Simulation summary

NbW6 (space group Fmmm), -0.5% uniaxial strain along [001] by DFT (PBE) => calculated band gap 0.00 eV
MoVSe<sub>4</sub>, two-dimensional crystal by DFT-LDA => density of states within about 0.2 eV of the Fermi energy 0.718 states/eV per atom, largest local magnetic moment (spin contribution) 0.000 μB